* ordered Cd0.25Zn0.75Se0.25Te0.75 (space group Amm2): PBEsol+D3(BJ) lowest optical phonon at the zone centre (negative if imaginary) 34.90 cm⁻¹